Computed values

We ran r2SCAN on a Ga atom (bonded to 4 O; 3.84 Å from the defect) at an O vacancy holding one H (charge +1; as H on metal; the missing O was bonded to 2 In and 1 Ga; nearest metals In at 2.1 Å, In at 2.2 Å, Ga at 2.9 Å, Zn at 3.8 Å and Zn at 4.1 Å) in InGaZnO4 (amorphous, low density, 5.53 g/cm³) (remark: not checked against measurements; a learned potential made the glass; without the cell's charged background, about 0.2 eV higher per unit of positive charge; with the core hole its sign may differ) and found that its initial-state Ga 1s binding-energy shift (relative to its element's mean in the defect-free film) is 0.26 eV and its initial-state Ga 1s binding-energy shift (relative to the same atom without the defect) is -0.01 eV.

When a Ga atom (bonded to 6 O; to 5 O without the defect; 3.95 Å from the defect) at an O vacancy holding one H (charge -1; as H on metal; the missing O was bonded to 3 In and 1 Ga; nearest metals Ga at 1.3 Å, In at 1.7 Å, In at 2.6 Å, In at 2.6 Å and In at 3.7 Å) in a-In-Ga-O (cation ratio In:Ga = 3:1) is calculated with r2SCAN (remark: not checked against measurements; a learned potential made the glass; metals trap two of the electrons, and in HSE06 such forms are almost never as stable as charge +1; without the cell's charged background, about 0.2 eV higher per unit of positive charge; with the core hole its sign may differ), the initial-state Ga 1s binding-energy shift (relative to its element's mean in the defect-free film) is -0.23 eV and the initial-state Ga 1s binding-energy shift (relative to the same atom without the defect) is -0.11 eV.

When a Ga atom (with a share of the trapped electrons; neighbours O at 1.85, 1.89 and 1.99 Å; nearest metal Ga at 2.53 Å; 1.61 Å from the defect) at an O vacancy (charge 0; the missing O was bonded to 3 Ga; nearest metals Ga at 1.4 Å, Ga at 1.6 Å, Ga at 3.3 Å, Zn at 3.3 Å and Zn at 3.3 Å) in amorphous mixed oxide of indium, gallium and zinc in the atomic proportions 1:3:2 is calculated with r2SCAN (remark: not checked against measurements; a learned potential made the glass; with the core hole its sign may differ), the initial-state Ga 1s binding-energy shift (relative to its element's mean in the defect-free film) is 0.07 eV and the initial-state Ga 1s binding-energy shift (relative to the same atom without the defect) is 0.22 eV.

When a Ga atom (bonded to 4 O; 3.65 Å from the defect) at an O vacancy holding one H (charge -1; as H on metal; the missing O was bonded to 1 In and 2 Ga; nearest metals Ga at 1.7 Å, In at 1.8 Å, Ga at 2.3 Å, Ga at 3.2 Å and Ga at 3.3 Å) in amorphous In-Ga-Zn oxide (In:Ga:Zn = 1:4:1) is calculated with r2SCAN (remark: not checked against measurements; a learned potential made the glass; metals trap two of the electrons, and in HSE06 such forms are almost never as stable as charge +1; without the cell's charged background, about 0.2 eV higher per unit of positive charge; with the core hole its sign may differ), the initial-state Ga 1s binding-energy shift (relative to its element's mean in the defect-free film) is -0.39 eV and the initial-state Ga 1s binding-energy shift (relative to the same atom without the defect) is -0.08 eV.